Simulation summary

Formula  Case  Method  Remark  Result
tetragonal Hf₀.₅Zr₀.₅O₂ in P42/nmc with P at 12.5% of the cation sites and cation vacancies at 3.12% of the cation sites for charge neutrality  stress-free, one quasi-random Zr14Hf13P4O64 cell  r2SCAN+rVV10  the tetragonal cell is distorted, and is tetragonal only on average  ECN(P) 4.0; average bond length of P 1.557 Å; ECN(Hf) 6.0; average bond length of Hf 2.110 Å; ECN(Zr) 6.2; average bond length of Zr 2.122 Å
La,P-codoped polar orthorhombic Hf₀.₅Zr₀.₅O₂ (Pca2₁) with 6.25% La and 6.25% P on the cation sites  stress-free, one quasi-random Hf14Zr14La2P2O64 cell  r2SCAN+rVV10  the polar phase is strongly distorted; a more distorted form of the stress-free polar phase is lower  ECN(P) 4.3; average bond length of P 1.605 Å; ECN(O) 2.9; average bond length of O 2.058 Å